First-principles data

compound  symmetry  system  theory  result  lab value
ScMgSi  P4/nmm  -  DFT (r2SCAN)  volumetric mass density 2.81 g/cm3; signed distance to the hull of all other phases (positive above) 141 meV per atom; cohesive energy 3.92 eV/atom; total density of states (TDOS) at E_F 0.65 per eV per atom  -
CoMnB  Pbam  -  DFT (r2SCAN)  volumetric mass density 7.43 g/cm3; signed distance to the hull of all other phases (positive above) -41 meV per atom; cohesive energy 5.09 eV/atom; total density of states (TDOS) at E_F 0.35 per eV per atom  -
AuMn2  P6_222  -  DFT (PBE)  total magnetic moment per atom 0.0 μB per atom  -
TaTlB2O6  Pmn2_1  -  hybrid DFT (HSE06)  mean atomic volume 14 Å3/atom  -
BaAl2SiO6  P1  -  DFT (r2SCAN)  heat of formation -3.2 eV/atom  -
caesium selenide  Pbca  -  HSE06 under pressure (with r2SCAN's cells and pressures)  volume deformation potential a_V of the smallest direct HSE06 gap -2.97 eV  -
InZn2AgTe4  I-42m  -  DFT (r2SCAN)  heat of formation -0.5 eV/atom  -
KMnO2  P21/m  -  hybrid DFT (HSE06)  calculated band gap E_g 4.0 eV  -
Be2BaN2  I4/mcm  -  r2SCAN+rVV10  total magnetic moment per atom 0.0 μB per atom  -
InPd2La  R-3m  spin-unpolarized  DFT (r2SCAN)  heat of formation -0.8 eV/atom  -
ThFeTe  Pnma  spin-unpolarized  r2SCAN+rVV10  heat of formation -0.5 eV/atom  -
Sc3CoNi2Sb3  Imm2  -  DFT (r2SCAN)  mean atomic volume 19 Å3/atom  -
Cs2KBi  P63/mmc  -  r2SCAN+rVV10  shear modulus of elasticity 6 GPa; Young's modulus E 15 GPa  -
ZnNa2SiS4  I-4  -  hybrid DFT (HSE06)  calculated smallest direct gap 4.43 eV; volumetric mass density 2.47 g/cm3; signed distance to the hull of all other phases (positive above) 14 meV per atom  -
NiMgCaH4  P2_13  -  r2SCAN+rVV10  heat of formation -0.5 eV/atom  -
MnZnLi2F6  R-3  -  r2SCAN+U  mean atomic volume 11 Å3/atom  -
SnInAu  F-43m  -  DFT (r2SCAN)  heat of formation -0.2 eV/atom  -
FeKSe2  C2/c  -  DFT (r2SCAN)  mean atomic volume 28 Å3/atom  -
RuCsBrF5  P2_1/m  -  r2SCAN+rVV10  volumetric mass density 4.53 g/cm3; signed distance to the hull of all other phases (positive above) 19 meV per atom; cohesive energy 3.80 eV/atom  -
Cr5As3  Pnma  compare: mixture  DFT-LDA  calculated Kohn–Sham gap in the local-density approximation (LDA) 0.00 eV  -
Ca3Bi6Te2Cl8  C2/m  no spin  r2SCAN+rVV10  volumetric mass density 5.31 g/cm3; cohesive energy 3.48 eV/atom  -
GaMgSbTe  Pmm2  -  r2SCAN+rVV10  volumetric mass density 4.62 g/cm3; signed distance to the hull of all other phases (positive above) 39 meV per atom; cohesive energy 3.12 eV/atom  -
AuLaO3  C2/m  -  DFT (r2SCAN)  total magnetic moment per atom 0.0 μB per atom  -
lanthanum cobalt manganite  Pmma  -  DFT (r2SCAN)  mean atomic volume 12 Å3/atom  -
Sr7S2Br10  Pm  -  DFT (r2SCAN)  mean atomic volume 31 Å3/atom  -
InNa5Se4  I222  -  r2SCAN+rVV10  volumetric mass density 3.32 g/cm3; signed distance to the hull of all other phases (positive above) 46 meV per atom; cohesive energy 3.04 eV/atom  -
PbO3H3  R3  -  r2SCAN+rVV10  mean atomic volume 11 Å3/atom  -
BiNiO3  R3  -  DFT (r2SCAN)  mean atomic volume 11 Å3/atom  -
CrNaH4  C2/c  -  DFT (r2SCAN)  highest magnetic moment on any atom 2.12 μ_B; μ_0M 0.00 T; energy advantage of parallel spin alignment over the best alternative arrangement -126.2 meV per magnetic atom  -
spinel SnInCuS4  Imma  -  DFT (r2SCAN)  volumetric mass density 4.85 g/cm3; signed distance to the hull of all other phases (positive above) -17 meV per atom; cohesive energy 3.65 eV/atom  SnInCuS4 (cubic, Fd-3m): density 4.906 g/cm³ (calculated from X-ray cell)
strontium tetraborate  Cm  -  DFT (r2SCAN)  volumetric mass density 3.77 g/cm3; signed distance to the hull of all other phases (positive above) 138 meV per atom; cohesive energy 6.56 eV/atom  SrB4O7 (orthorhombic, Pmn21): density 4.01 g/cm³ (single crystal)
Fe2B7  C2/m  -  r2SCAN, from the Fermi surface  directionally averaged Drude plasma energy 2.02 eV  -